First-principles data

fluorinated m-ZrO₂(1̄11), F areal density 18.0 × 10¹⁴ cm⁻², reaction Zr* + 4 F* + 2 CH3CN(g) → Zr vacancy + ZrF4(CH3CN)2(g) at a top Zr atom (originally bonded to 6 F; already out on the surface, 6.4 Å from its lattice site), in a rebuilt form of the surface, 1.33 nm² cell | RPBE//r²SCAN+rVV10 (remark: not checked against measurements; the surface has many rebuilt forms, and lower ones may exist; the surface is metastable, as it has a lower form) | total reaction energy per atom removed 0.28 eV
cubic Al3 In1 P4 in P4̄3m, cubic, substitutional Fe on the Al site (Fe_{Al}), an ordered alloy | hybrid DFT (HSE06) (remark: this method missed its lab check) | highest stable charge state 0.00 e | lowest stable charge state q -1 e
Ni(CH2CHCH2)2 adsorbed on Al/Ni-terminated NiAl(110) precovered with 10.7 H per nm², 0.94 nm² cell | rev-vdW-DF2 (remark: this method missed its lab check on clean surfaces; the layer rearranges into a higher form than its reference, and a lower one may exist) | adsorption energy E_ads (negative = bound) -0.78 eV | adsorption energy difference from the bare surface (positive if weaker) 0.18 eV
an extra Li atom in amorphous Ti47N33O20, relaxed from the largest voids, mean over sites | DFT (r2SCAN) (remark: not checked against measurements; a learned potential made the glass) | E_sol (ref. bulk Li) -0.68 eV
reaction Al(dmap)Cl2* → AlCl2* + dmap* on Al/Cu-terminated η2-CuAl(001) (axes b < c < a), dmap: 1-dimethylamino-2-propoxide | rev-vdW-DF2 (remark: this method missed its lab check; the surface itself rearranges; DFT didn't follow the whole path) | barrier height from the adsorbed reactant to the transition state 0.98 eV | transition-state energy relative to the gas-phase reactant -1.03 eV
bare Ge(100) p(2×2) surface with tilted dimers, surface Ge atom (bonded to 3 Ge, and to Hf of the adsorbate; 0.4 Å below the adsorbate-free surface's top heavy atom) beside intact adsorbed HfCp(NMe2)3, coverage 0.78 per nm² | HSE06 ΔSCF on r²SCAN+rVV10 geometries (remark: its lab check passed, but had no case like this; partly dissociated, with a bond stretched by over 18%; a 3p hole stands in for the 3d one) | binding energy E_b of the germanium 3d5/2 level with respect to the vacuum level of the surface without adsorbates (calibrated to one measured line) 33.22 eV | Ge 3d5/2 core-level shift with respect to the substrate line -0.60 eV
P42/nmc-phase ZrO₂ whose cation sites are 6.25% Al and whose anion sites are 3.12% H, stress-free, one quasi-random Zr30Al2O62H2 cell | r²SCAN+rVV10 (remark: not checked against measurements) | Hill average of the bulk modulus, K_H 170 GPa | arithmetic mean of the Voigt and Reuss shear moduli 64 GPa
amorphous indium gallium zinc oxide with an atomic ratio of In:Ga:Zn = 2:1:3, O atom (bonded to 1 In and 3 Zn at 1.97 to 2.21 Å), defect-free, quenched sample 3 | DFT (r2SCAN) (remark: such values missed their lab check; a learned potential made the glass) | ¹⁷O NMR quadrupolar coupling parameter C_Q -3.52 MHz | quadrupole asymmetry parameter η 0.46
amorphous ternary oxide containing gallium and zinc in a mole ratio of 2 to 1, O atom (bonded to 2 Ga and 1 Zn; 2.77 Å from the defect) at interstitial H (charge -1; as a hydroxyl; nearest metals Zn at 2.2 Å, Zn at 2.5 Å, Ga at 2.5 Å, Ga at 2.7 Å and Ga at 2.7 Å) | HSE06 on r²SCAN geometries (remark: such values missed their lab check; a learned potential made the glass; the structure isn't a minimum in HSE06; metals trap two of the electrons; includes a lasting rearrangement of the glass) | ¹⁷O NMR quadrupolar coupling parameter C_Q -4.28 MHz
rhombohedral Bi3 Sb1 Te6 in R3̄m, rhombohedral, substitutional Si on the Te site (Si_{Te}), an ordered alloy, on the 6c site with 3 Bi neighbours at a mean 3.07 Å | DD-RSH-CAM (remark: this method missed its lab check) | lowest stable charge state q -2 e
ZnTe (zinc telluride), interstitial H atom (Hᵢ), charge -1 | DFT (r2SCAN) (remark: rough, as an atom is too loosely held to be harmonic) | H self-force constant along the softest principal axis 1.7 eV/Å² | middle eigenvalue of the on-site force-constant matrix of H 4.7 eV/Å² | on-site force constant of H along the stiffest direction 7.1 eV/Å²
Si(001)-2×1 with H termination, reaction GeH3(g) + H* → GeH4(g) (abstraction by a radical) at a surface Ge atom next to Ge, 2.36 nm² cell | r²SCAN+rVV10 (remark: its k-points omit Γ, so the gap may be too wide) | highest occupied level of the slab relative to the vacuum level before the reaction -5.38 eV | slab ε_LUMO referenced to the vacuum level (before reaction) -3.39 eV | highest occupied level of the slab relative to the vacuum level after the reaction and removal of any gaseous product -5.12 eV | post-reaction slab LUMO (vs. vacuum, any volatile product removed) -4.11 eV
ScF3(100) at its fivefold site, ligand transfer F* + SiCl3(CH3) → Cl* + SiFCl2(CH3), which hands Cl to a top Sc atom (originally bonded to 5 F), 1.62 nm² cell | r²SCAN+rVV10 | length of the newly formed Cl-Sc bond in the product 2.66 angstrom
B on Si's site near the interface of SiO2 on Si(001) (model 2), 0.6 Å into the amorphous SiO2 from interface 1 | DFT (r2SCAN) (remark: one site in one model; shallow levels aren't counted) | thermodynamically stable charge state with the Fermi level at the Si valence band maximum 1 e | stable charge state with the Fermi level at the conduction band minimum of Si -1 e
V_C near the interface of SiO₂ on the 4H polytype of SiC, (11̄00) face, 0.2 Å into the 4H-SiC from interface 1, at a site bonded to 1 O + 3 Si | HISS (remark: one site in one model; the defect moves or rebonds away from this site; its rebonding leaves an atom further out short of a bond; the same calculation in HSE06 missed its lab check) | trap energy E_T − E_V for the +1/0 transition, with E_V of 4H-SiC 1.93 eV
low-cristobalite SiO₂(101) (single-silanol coverage: 4.9 nm⁻²), band of the antisymmetric Si-O stretch of O bonded to two Si (one mode per cell) at the reacting site before the step O-SiMe3* + AlCl3 → O-AlCl2* + SiMe3Cl (earlier: SiMe3(NMe2) binds at O-H and loses NMe2 as HNMe2), 1.6 nm² cell | rev-vdW-DF2 | average length of the stretching bonds 1.640 angstrom